Within a learned potential, quasi-harmonic to first order, on a structure that the potential relaxed and DFT didn't, Na4MnZr2Cl12 (Cmmm, No. 65) is found to have a mean linear thermal expansion at 300 K by a learned potential of 32.8 10⁻⁶/K, a mean Grüneisen parameter at 300 K by a learned potential of 0.90, a thermal pressure coefficient at 300 K by a learned potential of 1.37 MPa/K, a thermal expansion along a at 300 K by a learned potential of 47.0 10⁻⁶/K, a thermal expansion along b at 300 K by a learned potential of 35.5 10⁻⁶/K and a thermal expansion along c at 300 K by a learned potential of 15.9 10⁻⁶/K. Ag2Pb3Bi (Fmm2, No. 42) was studied in r²SCAN, where its volume equals 26.4 Å³/atom. 2H-LiNbS2 (P63/mmc) (temperature: 300, bands: hse06, carriers: holes, doping: 19) was studied in perturbation theory (r2SCAN), where its electronic permittivity, as AMSET was given it equals 11.6. Hg3BrF5 (Cm, No. 8) was studied in r2SCAN+D4, where its energy above competing phases equals 47 meV/atom. CsIBr2 (Pnma, No. 62) (temperature: 300) was studied in Boltzmann equation in r2SCAN+rVV10, where its mean lattice thermal conductivity at 300 K by the Boltzmann equation in r2SCAN equals 0.28 W/(m K). Within r2SCAN with spin-orbit coupling, Na2PdH2 (I4/mmm, No. 139) is found to have an inversion energy by r2SCAN (negative if inverted) of 0.77 eV. Within HSE, Na4LiAlS4 (I222, No. 23) is found to have a net moment of 0.00 μB/atom. Within GGA-PBEsol, Sr3SnGeN2 (P21/m) is found to have a volume of 23.1 Å³/atom. Within r2SCAN, of the electrons alone, at long wavelengths, PdOsAs2Se2 (P21, No. 4) is found to have a refractive index of 5.230 and a birefringence of 0.362. Ga2SiHSe2 (P-3m1, No. 164) was studied in G0W0 with spin-orbit coupling, where its calculated band gap equals 2.10 eV. LiPtTe (F-43m) was studied in isotropic Eliashberg theory in r2SCAN, where its superconducting temperature by isotropic Eliashberg theory in r2SCAN equals 2.0 K. CaMgTi2O6 (P21/m, No. 11) was studied in r2SCAN, of the electrons alone, at long wavelengths, where its refractive index equals 2.374 and its birefringence equals 0.052. Ba3Pd2Bi2S (P63/mmc, No. 194) was studied in GGA-PBEsol, where its net moment equals 0.00 μB/atom. Within HSE06 with spin-orbit coupling, Zr3Po3Cl14 (P2, No. 3) is found to have an excess of the least direct gap over the band gap with spin-orbit coupling in HSE06 of 0.04 eV. Within optB86b-vdW, LiSrAs (Pnma, No. 62) is found to have a density of 4.11 g/cm³ and an energy above competing phases of -68 meV/atom. AgZn2InSe4 (I-42m, No. 121) was studied in r²SCAN, where its energy of formation equals -0.68 eV/atom. AlOBr (Pmmn) (gap: HSE06) was studied in the Bethe-Salpeter equation (on r2SCAN's bands, from HSE06's gap), where its photon energy of the first bright exciton (counted from HSE06's gap) equals 5.41 eV. ScFe2P (Fm-3m, No. 225) was studied in r2SCAN+rVV10, where its volume equals 11.5 Å³/atom. Within r2SCAN+rVV10, Ag2HgSI2 (Cmc21, No. 36) is found to have a density of 6.34 g/cm³, an energy above competing phases of 5 meV/atom and a cohesive energy of 2.44 eV/atom. As measured, Ag2HgSI2 (orthorhombic) has a density of 6.35 g/cm³ (X-ray density). Within PBEsol, quasi-harmonic to first order, AcRu2Si2 (I4/mmm, No. 139) is found to have a mean linear thermal expansion at 300 K by PBEsol of 7.2 10⁻⁶/K, a mean linear thermal expansion from 300 to 1000 K by PBEsol of 7.7 10⁻⁶/K and a mean Grüneisen parameter at 300 K by PBEsol of 1.16. Sc3IF8 (P4/mmm, No. 123) was studied in HSE, where its calculated band gap equals 3.38 eV. Sr2BN2Br (R-3m, No. 166) was studied in optB86b-vdW, where its density equals 3.79 g/cm³ and its energy above competing phases equals -31 meV/atom. Experimentally, Sr2BN2Br (trigonal) has a density of 3.77 g/cm³ (X-ray density). Within r²SCAN, ScTcB2 (Pnma, No. 62) is found to have a root-mean-square Fermi velocity of 2.41 10⁵ m/s. Within r²SCAN, Ba3(BO3)P (P63/mmc, No. 194) is found to have a net moment of 0.00 μB/atom.